Calculated properties

According to DFT-r2SCAN, one Y interstitial in carbon-doped oxide (SiCOH) with one in four bridges being CH2 (Fermi level at mid-gap) (remark: not checked against measurements; the glass is a bond-switching model) has a preferred charge state of 1 e.
At the harmonic transition-state theory on RPBE//rev-vdW-DF2 level, the reaction Cu(cyclo[CCHCHCHCH])(P(CH3)3)* → Cu(P(CH3)3)* + cyclo[CCHCHCHCH]* on Al/Cu-terminated η2-CuAl(001) (axes b < c < a) shows a log10 k_fwd (s⁻¹) at 200 °C of 5.2, a log10 k_fwd (s⁻¹) at 300 °C of 6.5, a log10 k_fwd (s⁻¹) at 400 °C of 7.5 and a log10 kb (s⁻¹ per site, unit coverages) at 300 °C of 3.6.
At the HISS level, Sb on Y's site in cubic Y2O3 (Ia-3) (on the Y site with 6 O neighbours at a mean 2.28 Å, net spin 0 μB at charge 0 and 1 μB at charge -1, in a metastable form at charge 0) (remark: one charge is never the lowest (negative U); one vibration describes it poorly; the host also self-traps holes; such values missed their lab check) shows an emission bandwidth at 0 K for hole capture by a center of charge -1 of 0.47 eV.
At the DD-RSH-CAM level, a Sc_Sb center in rhombohedral antimony tritelluride (R-3m) (remark: this method missed its lab check) shows an only thermodynamically stable charge state of 0.00 e.
According to ωB97M-V//ωB97X-D3(BJ), Ta(CH3O)4(NH2) + NH3 → Ta(CH3O)3(NH2)2 + CH3OH (gas-phase protonolysis) has an Eckart tunneling coefficient of the highest-lying transition state at 100 °C of 1, an Eckart tunneling coefficient of the highest-lying transition state at 200 °C of 1, an Eckart tunneling coefficient of the highest-lying transition state at 300 °C of 1 and an Eckart tunneling coefficient of the highest-lying transition state at 400 °C of 1.
According to ωB97X-D3(BJ), the gas-phase formation of ZrHF3 and SiF(CH3)3 from ZrF4 and SiH(CH3)3 via ligand exchange has a molar reaction entropy ΔrS at T = 298 K and p = 1 bar of 11.2 J/(mol K) and a reaction zero-point energy change ΔE_ZPE of -4.1 kJ mol⁻¹.
According to DFT-r2SCAN, a Ga atom (bonded to 4 O at 1.84 to 1.88 Å) (the higher in coupling of 2 such) in amorphous oxide with a metal composition of In:Ga:Zn = 2:3:1 (defect-free, quenched sample 7) (remark: such values missed their lab check; a learned potential made the glass) has a NQCC C_Q for Ga-71 of -13.4 MHz and an EFG tensor asymmetry of 0.67.
At the DFT-r2SCAN level, Ge_P-doped InAlP2 (P-4m2) at 3.12% site fraction, 6.8×10²⁰ Ge/cm³ (ordered alloy, periodic array of neutral dopants, at the undoped r2SCAN lattice, no spin-orbit coupling) (remark: not checked against measurements; the valence band edge is ill-defined) shows a calculated average position of the spin-minority impurity-derived gap band with respect to the valence band top of 0.40 eV, a calculated E_min − EV for the minority-spin impurity band in the band gap of 0.29 eV, a calculated in-gap impurity band (IB) upper edge for minority spin (VBM = 0) of 0.58 eV, an electron filling of the in-gap impurity band (minority spin) of 1 %, a Ge character of the minority-spin in-gap impurity band of 25 % and an in-gap IB weight on the NN atoms of Ge (minority spin, ↓) of 25 %.
According to BEEF-vdW on rescaled rev-vdW-DF2 geometries, outward diffusion of N at the Si-terminated NbSi2(10-12) surface (1.0 N atoms/nm², from its most stable site up to 2.15 Å deep to that on the surface) (remark: not checked against measurements) has an overall barrier height excluding zero-point energy of 0.48 eV.
At the transition-state theory with Eckart tunneling on PBE0-D3(BJ)//ωB97X-D3(BJ) level, the gas-phase protolysis NiCp(NO) + CH3OH → Ni(CH3O)(NO) + CpH (remark: the same calculation in ωB97M-V missed its lab check on rates; spin-contaminated) shows a log₁₀ of the second-order rate constant (cm³ molecule⁻¹ s⁻¹) in the infinite-pressure limit at 100 °C of -27.0, a log₁₀ of the second-order rate constant (cm³ molecule⁻¹ s⁻¹) in the infinite-pressure limit at 200 °C of -24.0, a log₁₀ of the second-order rate constant (cm³ molecule⁻¹ s⁻¹) in the infinite-pressure limit at 300 °C of -22.1 and a log₁₀ of the second-order rate constant (cm³ molecule⁻¹ s⁻¹) in the infinite-pressure limit at 400 °C of -20.7.
At the LAK on r2SCAN geometries level, a Ga atom (bonded to 5 O; 2.38 Å from the defect) at interstitial H (charge +1; as a hydroxyl; nearest metals Ga at 2.4 Å, In at 2.6 Å, In at 2.8 Å, In at 2.9 Å and Zn at 3.2 Å) in amorphous oxide with a metal composition of In:Ga:Zn = 10:1:1 (remark: such values missed their lab check; a learned potential made the glass; includes a lasting rearrangement of the glass) shows a NQCC C_Q for Ga-71 of 13.4 MHz.
At the DFT-r2SCAN level, an In atom (with a share of the trapped electrons; neighbours O at 2.15, 2.23, 2.23 and 2.33 Å; nearest metal Zn at 2.97 Å; 1.74 Å from the defect) at an O vacancy (charge 0; the missing O was bonded to 1 In, 1 Ga and 2 Zn; nearest metals In at 1.7 Å, Zn at 1.9 Å, Zn at 2.2 Å, Ga at 2.6 Å and In at 3.6 Å) in amorphous oxide with a metal composition of In:Ga:Zn = 3:2:1 (remark: such values missed their lab check, which had only other elements; a learned potential made the glass; includes a lasting rearrangement of the glass) shows a ¹¹⁵In C_Q of -181 MHz and an EFG tensor asymmetry of 0.20.
According to transition-state theory on HSE06-D3(BJ)//r2SCAN+rVV10, the reaction NH3(g) + CH3* → NH2* + CH4(g) (exchange with a surface group; the molecule's H atom bonds to the surface group's C atom, and the rest of the molecule stays on the surface) at a surface Ga atom on otherwise H-covered GaN(0001), strained by −1.5% in its plane (H on three top atoms in four, a neighbouring Ga bears H, 1.02 nm² cell) (remark: not checked against measurements) has a decadic logarithm of the rate per available site in 1/s, from the gas phase over the barrier, at 1 Torr and 700 °C of 3.8, a decadic logarithm of the rate per available site in 1/s, from the gas phase over the barrier, at 1 Torr and 900 °C of 3.5, a decadic logarithm of the rate per available site in 1/s, from the gas phase over the barrier, at 1 Torr and 1100 °C of 3.3, a log10 of the rate constant in s⁻¹ from the adsorbed state at 700 °C of 5.5, a log10 of the rate constant in s⁻¹ from the adsorbed state at 900 °C of 6.8 and a log10 of the rate constant in s⁻¹ from the adsorbed state at 1100 °C of 7.8.
According to optB88-vdW//rev-vdW-DF2, the reaction Rh(hfac)(CO)2* + O* → Rh(CO)2* + CF3C(O)2CHC(CF3)O* on Rh(100) (hfac: hexafluoroacetylacetonate) (remark: the same calculation in rev-vdW-DF2 missed its lab check; only an estimate, as no saddle converged) has an ETS − EIS, with the reactants adsorbed separately as the initial state of 1.13 eV.
According to rev-vdW-DF2//r2SCAN+rVV10, the reaction Y(acac)* + 2 F* → YF2(acac)(g) at the added Y atom (originally bonded to 6 F) on YF3(010) with a single YF3 unit added (1.66 nm² cell) (remark: not checked against measurements) has an energy required for desorption of the etch product of 2.58 eV.
According to r2SCAN+rVV10//rev-vdW-DF2, the step HCOOH* → COOH* + H* on hfac-precovered Ir(111) (1.9 hfac/nm²) (1.61 nm² cell, hfac: hexafluoroacetylacetonate) (remark: the same calculation in rev-vdW-DF2 missed its lab check on clean surfaces' barriers; the clean surface's cell may differ in width) has a difference in gas-referenced transition-state energy between the covered and clean surfaces (covered − clean) of -0.04 eV.